Computed values

r²SCAN+rVV10 run on RbBiMgMnO6 (space group P312) finished: bulk modulus = 57 GPa